Calculated properties

GaP (F-43m) with Be on 6.25% of the Ga sites (1.5×10²¹ cm⁻³), periodic array of neutral dopants, at the undoped r2SCAN lattice, no spin-orbit coupling by HSE06 on r2SCAN geometries (remark: not checked against measurements) => E_VBM − E_F of the pure host at equal hole concentration with a homogeneous compensating background charge 0.346 eV